Compound  Space group  Functional  Remark  Energy of mixing ΔE_mix (reference states: TaPt8 and TaAg8, both in space group I4/mmm) [meV per atom]
TaAg5Pt3  No. 44  PET-OMAD-S (machine-learned potential)  doubtful: the cell and its end members may not have kept one structure  -65.79